DFT results

- ZnMoO$_{4}$, boron on the zinc site in a sheet, site fraction 1/6: HISS calculated maximum bandgap in the neighbourhood of the Fermi energy 2.581 eV, calculated occupied-unoccupied gap 2.128 eV, net magnetic moment of the simulation cell (spin only) 1 μ_B, maximum site-projected spin moment 0.531 μ_B